Task: estimate the HSE06 on r2SCAN geometries result for an Rh atom dissolved interstitially in amorphous La2Si2O7 (q = 0, average of the lowest-energy sites of the cells) (remark: not checked against measurements; a learned potential made the glass).
Answer: solution energy referenced to the isolated Rh atom -2.28 eV

Q: What does optB86b-vdW on r2SCAN geometries give for Pd substituting for Al in NbAl3 (space group I4/mmm) (lowest-energy inequivalent site) (remark: not checked against measurements)?
A: The dissolution energy of Pd with elemental bulk Pd and Al as reference states is -0.22 eV.